Calculated properties

Ga$_{2}$MgPd$_{4}$Sc (space group R$\bar{3}$m), neutral scandium-on-palladium antisite defect (Sc$_{Pd}$) (next to 4 Ga, 3 Mg and 1 Sc), 32-atom host supercell
functional: rev-vdW-DF2
density of states within about 0.4 eV of the Fermi level: 0.486 states/eV per atom

Hg4Zn3Te7 (space group Cm)
functional: vdW-DF-C09
computed gap between filled and empty levels: 0.000 eV

O$_{2}$ScY (space group R$\bar{3}$m)
functional: r²SCAN
lattice constant a: 3.558 Å
lattice constant c: 18.29 Å
density: 4.122 g/cm³
mean distance to the nearest neighbour: 2.085 Å
shortest distance between two atoms: 2.014 Å

Ag7Cu3 (space group P4/mmm), (110) surface, 8.1 Å film
functional: PBEsol
work function: 4.41 eV

kesterite-type copper zinc tin sulfide, zinc-site palladium (Pd$_{Zn}$), substituted fraction x = 1/4
functional: r²SCAN
lattice constant a: 5.410 Å
lattice constant c: 10.86 Å
mean distance from the doped site to its 4 nearest neighbours: 2.379 Å
change in volume per atom: 0.145 %

Ag$_{2}$LiSbSe$_{4}$ (space group I$\bar{4}$)
functional: GW (G₀W₀@HSE06)
computed gap between filled and empty levels: 1.280 eV

IrIn5 (space group I4/mcm), (100) surface, 3.5 Å film
functional: PBEsol
surface energy: 0.79 J/m²

In$_{2}$N$_{6}$Sc$_{3}$Y (space group C2)
functional: PBEsol
computed widest gap near the Fermi level: 1.417 eV
computed gap between filled and empty levels: 1.417 eV

Ti6TaIn5 (space group Cmmm), (010) surface, 6.6 Å film
functional: HSE06
computed band gap: 0.00 eV

Al$_{2}$As$_{2}$InSb (space group Pm)
functional: SG4
computed gap between filled and empty levels: 0.110 eV

BaSrCrO4 (space group P21/m)
functional: r²SCAN+rVV10
volume: 16.6 Å³ per atom

ordered In$_{0.5}$GaAl$_{0.5}$Se$_{3}$ (space group C2/c), (001) slab, d$_{slab}$ = 13.0 Å
functional: PET-OMat-S+D3(BJ) (machine-learned potential)
surface energy: 0.46 J/m²

CoNi2B (space group P1)
functional: PBEsol
remark: doubtful: the cells may differ in a second way, such as a distortion that only some of them made, so their differences needn't come from the stated change
formation energy: -0.21 eV per atom

In3Te (space group Pnma), (001) surface, 6.5 Å film
functional: PBEsol
work function: 4.02 eV

Co$_{3}$SiU$_{2}$ (space group P6$_{3}$/mmc), (10$\bar{1}$0) slab, d$_{slab}$ = 4.4 Å
functional: optPBE-vdW
remark: doubtful: it includes the strain energy of another functional's geometry
surface energy: 2.18 J/m²

HfSnS3Te (space group Cm), neutral Hf vacancy (4-fold site), 24-atom cell
functional: r²SCAN+D3(BJ)
mean outward shift of the defect site's first shell of neighbours: -0.053 Å
largest shift of a host atom: 1.510 Å

ordered Ba$_{0.5}$Sr$_{0.5}$Te (space group R$\bar{3}$m), (10$\bar{1}$0) slab, d$_{slab}$ = 8.3 Å
functional: r²SCAN
electron affinity: 3.04 eV

BeAg2SnS4 (space group I-4), In substituting for Sn, 1 in 4
functional: r²SCAN
substitution energy: 0.17 eV

CuLuO$_{3}$ (space group Pnma), (100) slab, d$_{slab}$ = 6.1 Å
functional: HSE12s+SOC
electron affinity: 5.16 eV

2H-tantalum diselenide, tantalum-site niobium (Nb$_{Ta}$), substituted fraction x = 1/8
functional: r²SCAN+D3(BJ)
remark: doubtful: the cells may differ in a second way, such as a distortion that only some of them made, so their differences needn't come from the stated change
substitution energy: -0.26 eV

HgSiO3 (space group R-3c)
functional: PBEsol
remark: doubtful
mean electronic relative permittivity: 5.384
long-wavelength refractive index (mean over directions): 2.320

modified spinel zinc silicate
functional: AM05
remark: doubtful: it includes the strain energy of another functional's geometry
formation energy: -1.92 eV per atom
experimental value: Zn2SiO4 (R-3): formation enthalpy = -1636.7 kJ/mol (298 K)

Pd$_{3}$Ta (space group P6$_{3}$/mmc), (10$\bar{1}$1) slab, d$_{slab}$ = 13.2 Å
functional: GAM
density of states within about 0.2 eV of the Fermi level: 0.537 states/eV per atom

AlIn$_{2}$P$_{3}$ (space group C222)
functional: r²SCAN
lattice constant a: 5.755 Å
lattice constant b: 17.26 Å
lattice constant c: 5.762 Å